We ran r2SCAN on Hg2CrGe2 (space group Imm2) and found that its density of states within about 0.2 eV of the Fermi level is 0.291 states/eV per atom, its spin polarisation near the Fermi level is 25.48 % and its largest spin moment on one atom is 3.988 μB.
We ran TPSS on WC-type molybdenum monophosphide (at 2.5 gigapascals) and found that its density of states within about 0.2 eV of the Fermi level is 0.375 states/eV per atom and its mean Fermi velocity is 6.410 10⁵ m/s.
We ran PBE on NiIrGe₂ (space group Pmn2₁) and found that its density of states within about 0.2 eV of the Fermi level is 0.198 states/eV per atom.
When Ag2Cu3Al3 (space group C2/m) is calculated with SCAN, the density of states within about 0.2 eV of the Fermi level is 0.218 states/eV per atom.